Computed values

crystal	system	method	remark	adsorption energy (negative if bound) [eV]
MoO$_{2}$Cl$_{2}$ on GaN(0001) terminated by a 3:1 mix of OH and H$_{2}$O on the top Ga atoms	non-dissociative adsorption, θ = 0.95 nm⁻²	rev-vdW-DF2//r2SCAN+rVV10	not checked against measurements; the slab has an unscreened polarization field; the surface is metastable, as it has a lower form; a bond of the surface opens	-0.91
AlMe2Cl adsorbed on bare NiSi(010), in the setting Pnma, whose b is the shortest axis	coverage 0.89 per nm², intact	vdW-DF2	not checked against measurements; the thin slab distorts; counts from the monomer, though the vapour can be largely dimers; the surface is metastable, as it has a lower form; at best metastable, as a reacted form is lower in r2SCAN+rVV10	-0.64
SnCl$_{4}$ adsorption on Si(100)-2×1 with a single Cl on each atom of every dimer	non-dissociative adsorption, θ = 0.85 nm⁻²	rev-vdW-DF2//r2SCAN+rVV10	not checked against measurements	-0.29
SiH2(NMe2)2 adsorbed on bare monoclinic ZrO2(-111)	coverage 0.75 per nm², intact	rev-vdW-DF2//r2SCAN+rVV10	not checked against measurements	-1.81